First-principles data

compound & space group & system & theory & remark & bulk modulus [GPa] \\
\hline
Ca3SnS4 & P4/mmm, #123 & - & PET-OMat-S (machine-learned potential) & - & 55 \\
K2Ca2BiAs & P4mm & - & LDA & - & 22 \\
TaNbN2 & Pmma & - & PET-OMat-S (machine-learned potential) & - & 338 \\
FrPtH2 & Cmcm & - & PBEsol & - & 20 \\
rocksalt tin arsenide & - & at a pressure of 4 GPa & PBEsol & - & 92 \\
HfCu & P4/nmm, #129 & - & MACE-MPA-0 (machine-learned potential) & - & 132 \\
NaK2F3 & I4/mmm, #139 & - & PET-MAD-S 1.6 (machine-learned potential) & - & 37 \\
BaAu2GaGe & I-4m2, #119 & - & rev-vdW-DF2 & - & 65 \\
Nb2Mo3 & R-3m, #166 & - & PBEsol & - & 240 \\
CoPt8 & I4/mmm, #139 & - & PET-OMat-S (machine-learned potential) & - & 226 \\
LaRhNi & Imma, #74 & - & PET-OMat-S (machine-learned potential) & - & 113 \\
MgHgSi2Sb4 & I-4, #82 & - & PET-OMAD-S (machine-learned potential) & - & 47 \\
InAl2As2Bi & P3m1, #156 & - & PBEsol+D3(BJ) & - & 60 \\
LuAuSi & P63mc, #186 & - & MACE-MPA-0 (machine-learned potential) & - & 97 \\
Zr4TiNb3Ge4 & I-42m, #121 & - & MACE-MPA-0 (machine-learned potential) & - & 149 \\
In2Ga3Sb5 & I-4m2, #119 & - & PBEsol & - & 47 \\
InGaB2P3Sb & Cm, #8 & - & MACE-MPA-0 (machine-learned potential) & doubtful: it relaxed to a cell whose proportions differ from the given one's by over 8% & 73 \\
In5PAs4 & I-4m2, #119 & - & PBEsol & - & 58 \\
CsK2TlCl4 & P2/m, #10 & - & MACE-MPA-0 (machine-learned potential) & - & 17 \\
RbZnP & P63/mmc, #194 & - & PBEsol & - & 40 \\
NbMo2AlC2 & P63/mmc, #194 & - & SevenNet-0 (machine-learned potential) & - & 187 \\
LaYGaIn & F-43m, #216 & - & PET-OMAD-S (machine-learned potential) & - & 59 \\
La2AsTe & R-3m & - & SevenNet-l3i5 (machine-learned potential) & - & 56 \\
HfNi3Zn4 & I4/mmm & - & PBEsol & - & 141 \\